B3 AlAs, Al$_\text{As}$ defect, net magnetization 2 μB (q = 0), 1 μB (q = -1) by r2SCAN (remark: such energies were too low in their lab check) -> vertical emission energy for radiative capture of an electron by the defect in charge state 0 0.59 eV, E$_{opt}$ (vertical), electron photoionization to the conduction band from charge -1 1.10 eV, vertical emission energy for radiative hole capture at charge state -1 0.71 eV, vertical optical ionization energy, hole to the valence band, initial charge state 0 1.22 eV
InGaZnO4 in P2/m, N on O's site next to a vacancy of In, Ga and Zn ordered in rows, charge -1, spin 1/2, on the In site with 6 O at a mean 2.19 Å and the O site with 1 Ga and 3 In at a mean 2.15 Å, about C1 symmetry, nucleus: In with 5 O at 2.10 to 2.27 Å and 1 N at 2.23 Å, 2.23 Å from the atom with the most spin by r²SCAN on HSE06 geometries (remark: this charge is never the stable one; the isotropic part lacks core polarization) -> isotropic hyperfine coupling constant a$_{iso}$ for ¹¹⁵In -144 MHz, ¹¹⁵In anisotropic HF coupling A$_{aniso}$ (A∥ = A$_{iso}$ + 2A_aniso) 3.49 MHz
ReF₆ + AlCl₃ → ReClF₅ + AlCl₂F (gas-phase ligand exchange) by r²SCAN-D4//ωB97X-D3(BJ) (remark: not checked against measurements; strong spin-orbit coupling is left out) -> ΔH≠ at T = 298 K, doublet spin surface, step 1 of 2, relative to separated reactants -9.5 kJ mol⁻¹
reaction Al(CH3)2(Cp)* → Al(CH3)2* + (Cp)* on Al/Cu-terminated θ-CuAl2(101) by harmonic transition-state theory on RPBE//rev-vdW-DF2 -> log₁₀ of the forward rate constant k$_f$ (s⁻¹) at 200 °C 9.9, log₁₀ of the forward rate constant k$_f$ (s⁻¹) at 300 °C 10.5, log₁₀ of the forward rate constant k$_f$ (s⁻¹) at 400 °C 10.9, log₁₀(k_−1/s⁻¹), reverse step, per site with θ = 1 for each reacting adsorbate, T = 300 °C 8.1, log10 γ at 300 °C, γ = reaction probability per gas-surface collision -7.4
cubic CaF$_2$ in Fm$\bar{3}$m, K$_\text{i}$ defect by DD-RSH-CAM (remark: this charge state isn't settled) -> K–F nearest-neighbour bond length for charge +1 2.40 Å
adsorbate-free InAs(110), etch step (*As)2(*AsF)InF → the surface without it + InF(g) (InF leaving; once the site has reacted with 1 F2), lateral cell area of 1.57 nm² by rev-vdW-DF2//r²SCAN+rVV10 (remark: not checked against measurements; a higher saddle may lie on the way; a spin crossing wasn't calculated; it's only for a move to another site; the saddle may be that of another motion) -> overall energy barrier, desorption included (largest energy rise from any state to any later state) 1.65 eV
fluorinated bixbyite Y2O3(111), with 3.1 bridging F per nm², recoil ejection of O from the surface, kick along the outward normal to the O atom, which has 3 O-Y bonds to the surface and lies 0.55 Å below the highest atom, 1.94 nm² cell at 0 K, one trajectory after a recoil of 10.79 eV by r²SCAN molecular dynamics -> oxygen height increase Δh at 4.78 fs 0.54 Å, oxygen height increase Δh at 9.93 fs 1.07 Å, oxygen height increase Δh at 14.83 fs 1.52 Å, oxygen height increase Δh at 21.88 fs 2.04 Å, oxygen height increase Δh at 30.25 fs 2.57 Å, oxygen height increase Δh at 38.07 fs 3.01 Å
TDMAHf/Nb(110) adsorption system (bare surface), 0.81 intact molecules per nm² by r²SCAN+rVV10 -> E$_{def}$(surface) 0.53 eV, adsorbate preparation energy 1.52 eV, adsorbate-surface interaction energy E$_{int}$ at the adsorbed geometry -5.21 eV, adsorption energy contribution from nonlocal vdW correlation -1.20 eV
P21/c ZrO$_2$ with 6.25% of the cations replaced by Y and 3.12% by Mo, no applied stress, one SQS realization with cell contents Zr$_{29}$Y$_2$MoO$_{64}$ by r2SCAN (remark: not checked against measurements) -> total energy relative to the ferroelectric orthorhombic phase (Pca21) -41.6 meV per formula unit
half-cell reaction [TeO$_2$F$_4$]²⁻(aq) + 2 H⁺(aq) + 2 e⁻ ⇌ [TeOF$_4$]²⁻(aq) + H$_2$O in water by ωB97M-V/SMD//B3LYP-D4 with 12 explicit outer waters (remark: the method's mean absolute error on like measurements is 0.19 V) -> standard potential E° vs. SHE 1.18 V
bare Au(111) substrate, ordered monolayer of the phosphonic acid C11H25O4P (R-PO(OH)2 → RPO3H* + ½ H2, R = 11-hydroxyundecyl), 1-molecule cell, 4.58 molecules/nm² by r²SCAN+rVV10 on rev-vdW-DF2 geometries (remark: this kind of calculation missed its lab check; such changes were mostly too negative; without the herringbone reconstruction) -> ΔΦ -0.77 eV
cubic BN in F$\bar{4}$3m, H$_\text{i}$–Mg$_\text{B}$ center, charge -2, atom: Mg with 1 H at 1.58 Å, 4 N at 1.81 to 1.85 Å and 1 B at 2.26 Å, part of the defect by r2SCAN -> ground-state partial charge on magnesium from Bader analysis 1.54 e
bare GaN (10$\bar{1}$0) substrate, Si atom (in H4Si2; bonded to 2 H and Si, and to N of the surface; one of 2 alike) of reacted Si2H6 (split into H4Si2 (on N) and 2 × H (on Ga)), areal coverage of 1.01 per square nanometer by PBEsol ΔSCF on r²SCAN+rVV10 geometries (remark: not checked against measurements; other products may be lower) -> ΔBE(Si 2p3/2) vs. Si bonded to 3 H and Si in Si$_2$H$_6$(g) -0.59 eV
ZrO$_2$ in space group Pca2₁ (No. 29), (011) thin film, -2% epitaxial strain, lowest unconstrained path found for ferroelectric switching of 32 f.u. by r2SCAN (remark: not checked against measurements; the path passes a structure below both polar states) -> ΔE$_{sw}$ (switching barrier) 20.8 meV per formula unit
Si dangling bond with three N back-bonds plus an added H atom near the interface between Si$_3$N$_4$ and GaN(1$\bar{1}$00), distance from interface 1 into the amorphous Si$_3$N$_4$: 4.5 Å by TASK (remark: one site in one model; one charge is only metastable; the glass itself may hold the carrier; a lower structure may be missing; the same calculation in HSE06 missed its lab check) -> E$_t$ − E$_v$ (+1/0), GaN 0.50 eV
α-quartz SiO$_2$, Sn$_\text{Si}$–P$_\text{Si}$ center, μ$_{tot}$(q = 0) = 1 μB, μ$_{tot}$(q = -1) = 0 μB, q = -1 in a metastable atomic configuration by HISS (remark: such values missed their lab check) -> vertical emission energy for radiative capture of an electron by the defect in charge state 0 1.21 eV, E$_{opt}$ (vertical), electron photoionization to the conduction band from charge -1 4.54 eV, vertical emission energy for radiative hole capture at charge state -1 4.44 eV, vertical optical ionization energy, hole to the valence band, initial charge state 0 7.76 eV